DFT results

## monoclinic CoO$_{6}$Pb$_{2}$Pu (space group C2/m)
r²SCAN+U results
magnetization M: 0.50 Bohr magnetons per atom